Calculated properties

ordered Sn0.5Ge0.5Se2 (P21/c), +0.8% axial strain in the [010] direction by GGA-PBEsol => average volume per atom 26 Å3/atom
SnPbO2 (Cm) by DFT-LDA => m_h* (harmonic average over directions) 1.264 m_0
Au2In (P63/mmc) by GGA-PBE => average volume per atom 20 Å3/atom
SrSc2SnO6 (R32) by MACE-MPA-0 (machine-learned potential) => wavenumber of the lowest-lying optical phonon at the Brillouin zone centre (negative if imaginary) -175.8 cm⁻¹
ZrSe2 (P-3m1), at 3 GPa by PBE+D3(BJ) => unit cell dimension a 3.666 Å, length of lattice vector c 5.816 Å, mass per unit volume 6.113 g/cm³, ⟨d_NN⟩ 2.660 Å; vs expt.: ZrSe2 (CdI2 type, P-3m1) at ambient pressure: a = 3.77, c = 6.14 Å; ZrSe2 (hexagonal, P-3m1) at ambient pressure: density = 5.48 g/cm³
Ta3Al5 (Pmmm), -1.2% isotropic strain within the (010) plane by r²SCAN => maximum first-shell bond length around aluminum 2.990 Å, lattice strain perpendicular to the (010) planes 1.340 %
MnRuPt4Al2 (R-3m) by r²SCAN => total magnetic moment per atom 0.6 μB per atom
PtPdSe4 (P21/c), -1% isotropic strain within the (010) plane by GGA-PBEsol => maximum first-shell bond length around palladium 2.441 Å, lattice strain perpendicular to the (010) planes 0.256 %
AgCu2Sb (F-43m), at 6 GPa by GGA-PBEsol => average volume per atom 15 Å3/atom
Hf2TaTiSi4 (Pm) by SevenNet-0 (machine-learned potential) => Hill shear modulus 61.75 GPa, aggregate Young's modulus Y (VRH) 163.8 GPa
ZnGeCl6, two-dimensional structure by GGA-PBEsol => electron affinity χ 5.0 eV
face-centered cubic Nb by GGA-PBE => density of states within about 0.2 eV of the Fermi energy 1.527 states/eV per atom, average Fermi velocity 4.877 10⁵ m/s
Hf3ZrN4 (C2/m), +3% uniaxial strain along [010] by SCAN => density of states within about 0.2 eV of the Fermi energy 0.305 states/eV per atom
Zr2InS3 (P-3m1), +0.8% isotropic strain within the (10-10) plane by GGA-PBE => average volume per atom 22 Å3/atom
2H-CuInO2, [11-20]–[0001] shear strain: +1.2% by GGA-PBE => ⟨d_NN⟩ 1.937 Å, d_min(In–first shell) 2.212 Å, maximum first-shell bond length around indium 2.214 Å
ordered CdS0.5Se0.5 (P-4m2), +1.5% isotropic strain within the (001) plane by r²SCAN => calculated band gap 1.2 eV
MnFePt2 (Pmmm) by PW91 (remark: not the ground state; doubtful: it includes the strain energy of another functional's geometry) => enthalpy of formation -0.3 eV atom⁻¹
ordered Sc0.5Al0.25Ga0.25N (Cm) by GGA-PBEsol => wavenumber of the lowest-lying optical phonon at the Brillouin zone centre (negative if imaginary) 133.9 cm⁻¹, direction-averaged optical dielectric constant 8.689
Sr5Al9 (R-3m), +1% isotropic strain within the (0001) plane by PET-OMAD-S (machine-learned potential) => total energy per atom referenced to zero strain 1.362 meV/atom, half-trace of the in-plane stress tensor (compression negative) 0.933 GPa
Li2VCoS4 (C2/m) by SevenNet-0 (machine-learned potential) => enthalpy of formation -0.9 eV atom⁻¹
PbSbAsO6 (P312), -1.2% isotropic strain within the (0001) plane by DFT-LDA => average volume per atom 13 Å3/atom
Nowotny–Juza LiMgAs, +1.5% axial strain in the [001] direction by GGA-PBE => average volume per atom 20 Å3/atom
ordered Sc0.5Al0.5N (P4/mmm) by GGA-PBEsol (remark: without LO-TO splitting) => highest-frequency Γ mode without LO–TO splitting 630 cm⁻¹
Ti4C3 (R3m), uniaxial strain ∥ [0001]: +2%, transverse dimensions constant by GGA-PBEsol => density of states within about 0.2 eV of the Fermi energy 0.395 states/eV per atom, total energy per atom referenced to zero strain 3.861 meV/atom, axial stress under uniaxial loading (tensile positive) 5.531 GPa